Computed values

r²SCAN run on N dangling bond (backed by two Si) with added H near the interface of SiO2 on Si3N4, 5.1 Å into the a-Si3N4 from interface 1 (remark: one site in one model; shallow levels aren't counted; a lower structure may be missing) finished: q for E_VBM ≤ EF ≤ E_CBM in a-Si3N4 = 0.00 e